gaseous GeBr2I2, name: dibromodiiodogermane by ωB97X-D3(BJ) → Hirshfeld charge on Ge 0.27 e, charge on each bromine atom by Hirshfeld partitioning -0.10 e, charge on each iodine atom by Hirshfeld partitioning -0.04 e
gaseous GeH3Me, name: methylgermane by ωB97X-D3(BJ) → Hirshfeld charge on Ge 0.28 e, Hirshfeld charge q per single-atom H ligand on the central Ge -0.07 e, methyl ligand Hirshfeld charge q(Me) -0.08 e
gaseous GeCl4(NMe3)⁻, doublet, in loosely held pieces, anion of: tetrachloro(trimethylamine)germanium by ωB97X-D3(BJ) → Hirshfeld charge on Ge 0.26 e, minimum Hirshfeld charge on a single Cl atom -0.33 e, most positive Hirshfeld charge on a single Cl atom -0.24 e, Hirshfeld ρ_s(Ge) 0.37, least positive Hirshfeld spin population of any chlorine atom 0.06, maximum Hirshfeld spin population on a single Cl atom 0.21
gaseous GeCp(OH), name: (cyclopentadienyl)(hydroxo)germanium by ωB97X-D3(BJ) → Hirshfeld charge on Ge 0.29 e, sum of Hirshfeld atomic charges over the C5H5 ligand -0.07 e, Hirshfeld charge on the hydroxyl group -0.22 e
gaseous GeEt3⁻, singlet, anion of: triethylgermanium by ωB97X-D3(BJ) → Hirshfeld charge on Ge -0.11 e, Hirshfeld charge per ethyl ligand -0.30 e
gaseous GeCl2(OtBu), name: (tert-butoxo)dichlorogermanium by ωB97X-D3(BJ) → Hirshfeld charge on Ge 0.41 e, minimum Hirshfeld charge on a single Cl atom -0.15 e, most positive Hirshfeld charge on a single Cl atom -0.14 e, Hirshfeld (stockholder) charge of the t-butoxy moiety -0.11 e, Hirshfeld ρ_s(Ge) 0.57, least positive Hirshfeld spin population of any chlorine atom 0.13
gaseous GeMe3(StBu)⁻, doublet, anion of: (tert-butanethiolato)trimethylgermane by ωB97X-D3(BJ) (remark: the ion is at best metastable) → Hirshfeld charge on Ge 0.19 e, least positive methyl ligand charge (Hirshfeld) -0.25 e, most positive net charge on a single CH3 ligand from Hirshfeld population analysis -0.21 e, Hirshfeld charge on the tert-butanethiolato ligand -0.52 e, Hirshfeld ρ_s(Ge) 0.43, min. Hirshfeld spin pop., single CH3 ligand 0.02
gaseous GeMe⁻, triplet, anion of: methylgermanium by ωB97X-D3(BJ) → Hirshfeld charge on Ge -0.66 e, methyl ligand Hirshfeld charge q(Me) -0.34 e, Hirshfeld ρ_s(Ge) 1.82, CH3 spin population (Hirshfeld) 0.18